Simulation summary

* C on N's site with added H near the interface of SiO2 on the polar faces of GaN, 3.9 Å deep in GaN, interface 1, Ga-face (0001) GaN/SiO2: r²SCAN (remark: one site in one model; one charge is only metastable; the same calculation in HSE06 missed its lab check) energy of the +1/0 transition level relative to the valence-band edge of GaN -0.22 eV
* iPr-amd* + HCOOH* → HiPr-amd* + HCOO* on the Co(0001) surface, HiPr-amd: N,N'-diisopropylacetamidine, iPr-amd: N,N'-diisopropylacetamidinate: optB88-vdW//rev-vdW-DF2 (remark: the same calculation in rev-vdW-DF2 missed its lab check) activation energy Ea (reference: reactants adsorbed separately) 0.35 eV
* reaction AlH2(Cp)* → AlH(Cp)* + H* on Ni2Al3(10-11): non-spin-polarized r2SCAN+rVV10//rev-vdW-DF2 (remark: the same calculation in rev-vdW-DF2 missed its lab check; these minima needn't be the lowest) forward barrier height from the neighboring reactant-side minimum to the saddle point 0.125 eV, reverse barrier height measured from the first local minimum past the saddle point 0.039 eV
* amorphous Ta2O5 with a surface OH density of 4.7 nm⁻², Ta atom (in Cl3Ta; bonded to 3 Cl, and to 3 O of the surface) of the adsorbed product of the step O-H* + O-TaCl4* → (O)2TaCl3* + HCl (earlier: TaCl5 binds at O-H and loses Cl as HCl), surface coverage 0.79 nm⁻²: HSE06 ΔSCF on r2SCAN+rVV10 geometries (remark: not checked against measurements; one small patch, and a learned potential made the glass; the surface is metastable, as it has a lower form; the product may have lower forms; less sure for a transition metal in a compound) tantalum 4f7/2 core-electron binding energy shift (ΔCEBE) from Ta bonded to 5 Cl in gaseous TaCl5 -3.15 eV
* amorphous-phase In2O3, H atom (of a hydroxyl; nearest O at 0.993 and 1.62 Å; its O has In at 2.23 Å (which has 5 O), In at 2.27 Å (6 O), In at 2.42 Å (6 O)) at interstitial H (charge -1; as a hydroxyl; nearest metals In at 2.6 Å, In at 2.7 Å, In at 2.7 Å, In at 2.8 Å and In at 2.9 Å): r²SCAN (remark: such values missed their lab check, which had only other elements; a learned potential made the glass; it may ionize in a larger cell; metals trap two of the electrons, and in HSE06 such forms are almost never as stable as charge +1; includes a lasting rearrangement of the glass) C_Q (e²qQ/h) of ²H 0.208 MHz, electric field gradient asymmetry parameter 0.00
* amorphous InGaZnO4 (cooled at 270 K/ps), In atom (bonded to 5 O; 2.72 Å from the defect) at interstitial H (charge +1; as a hydroxyl; nearest metals Zn at 2.6 Å, In at 2.6 Å, In at 2.7 Å, Zn at 2.9 Å and Ga at 3.2 Å): HSE06 on r2SCAN geometries (remark: such values missed their lab check, which had only other elements; a learned potential made the glass; includes a lasting rearrangement of the glass) ¹¹⁵In quadrupolar coupling constant C_Q 221 MHz
* GaP, V_Ga-Si_Ga complex, charge +1, spin 3/2, about Cs symmetry, nucleus: P with 3 Ga at 2.34 to 2.37 Å, 3.92 Å from the atom with the most spin, mean of 2 alike: PBEsol on HSE06 geometries (remark: the ground state is unsure; not a gapped ground state in this method) Voronoi spin population of the atom 0.468 electrons
* 4H-CSi, O_i-Ga_Si complex, 4H polytype, charge +1, on the Si site with 4 C at 1.88 to 1.89 Å and the C site with 4 Si at 1.88 to 1.90 Å, atom: C with 1 O at 1.31 Å and 2 Si at 1.84 Å, 1.3 Å from the defect: r²SCAN net Bader charge on C in the ground state -0.51 e
* rock-salt MgO with 1 Zr in place of Mg and 2 Li in place of Mg in a 16 f.u. cell, lowest-energy configuration found, zero stress, space group Cm, pseudocubic axes with a ≤ b ≤ c: PBEsol (remark: the same calculation in PBEsol on the r2SCAN+rVV10 structure missed its lab check) aa component of the electronic dielectric tensor 3.37, ion-clamped dielectric constant along b 3.36, optical permittivity ε∞ along c 3.37
* monoclinic HfO2(001) between Ti3AlC(001) electrodes, Ti atom (bonded to 1 H at 2.03 Å, 2 C at 2.10 to 2.11 Å and 2 Al at 2.80 to 2.96 Å; bonded to the added H; 4.1 Å into the electrode from the electrode's other outer plane) at interstitial H (4.1 Å into the electrode from the electrode's outer plane) in a stack: PBEsol ΔSCF on r2SCAN geometries (remark: atoms' shifts narrowly missed their lab check; one small model of the interface; the stack's own moments are left out) XPS binding-energy shift of Ti 2p from the same atom's defect-free value -0.02 eV, Ti 2p ΔBE, initial-state part (with defect minus without, same atom) -0.01 eV, screening part of the defect-induced Ti 2p core-level shift (same atom, with vs. without the defect) -0.01 eV
* bilayer of GaSe-type GaInS2 (S-Ga-In-S from the bottom) on SnSe2 in AbC CaaC stacking, stacking sequence read from the bottom up, capital letters denote anions, lattice-matched by strain: rev-vdW-DF2 (remark: not checked against measurements) Δφ (electrostatic potential in vacuum, above minus below) -218.9 mV
* amorphous indium-zinc oxide (1:1 In:Zn), O atom (bonded to 2 In and 1 Zn; 3.50 Å from the defect) at an O vacancy holding two H (charge +2; as one H on metal and a hydroxyl; the missing O was bonded to 3 In; nearest metals In at 1.9 Å, In at 2.3 Å, In at 2.7 Å, Zn at 3.3 Å and Zn at 3.4 Å): HSE06 on r2SCAN geometries (remark: such values missed their lab check; a learned potential made the glass; includes a lasting rearrangement of the glass) electric quadrupole coupling constant C_Q of the O-17 nucleus 5.46 MHz
* the reaction SiCl2I* → SiCl2* + I* on Ni/Si-terminated NiSi(010) (axes b < a < c): harmonic transition-state theory on RPBE//rev-vdW-DF2 log10(kf/s⁻¹) at 200 °C 11.2, log10(kf/s⁻¹) at 300 °C 11.5, log10(kf/s⁻¹) at 400 °C 11.7, log10(k_rev/s⁻¹) at 300 °C, per site at unit coverages 5.4
* first intermediate in the aqueous cleavage of the Si-C bond of SiF3-C6H5 (a cluster model of a low-k film, as made or after a plasma) by F⁻, 3 further explicit waters, etchant at 1 mol/L, associative path; at this point: adduct: B3LYP-D4/C-PCM Si-C bond distance (bond to the leaving group) 1.869 Å
* O diffusion along the Σ5 (001) twist grain boundary in bcc Mo: r²SCAN (remark: this method missed its lab check) segregation energy from the energetically most favorable site in bulk molybdenum (negative if exothermic) -2.70 eV
* Si(100)(2×1) with H–Si–Si–H dimers after replacement of H by Br to a coverage of 1.7 × 10¹⁴ atoms/cm², recoil ejection of SiBr from the surface, kick along the outward normal to the group SiBr as a whole, which has 3 Si-Si bonds to the surface and whose Si lies 2.08 Å below the highest atom, 1.18 nm² cell at 0 K, one trajectory after a recoil of 19.06 eV, the departing fragment being the kicked atoms with any ligands that hung on them, less any that have broken away: r2SCAN molecular dynamics Δz of the departing fragment at 72.09 fs 3.52 Å, Δz of the departing fragment at 85.89 fs 4.07 Å, Δz of the departing fragment at 98.18 fs 4.55 Å